Simulation summary

- rutile O2Sn (P42/mnm), N_O defect, net spin 0 μB at charge +5 and 1 μB at charge +4: DFT-r2SCAN (remark: it has rearranged away from the named sites; the same atoms are lower as another defect; an unsure charge correction; one charge would lose its carrier to a band; such values missed their lab check) effective vibrational energy ħΩ of the charge +5 state along the +5/+4 configuration coordinate 23 meV, Franck–Condon energy EFC in final charge state +4, from the ground-state geometry of initial charge state +5 1.43 eV, Huang–Rhys factor in charge state +4, starting from the geometry of charge state +5 48, effective vibrational energy ħΩ of the charge +4 state along the +5/+4 configuration coordinate 26 meV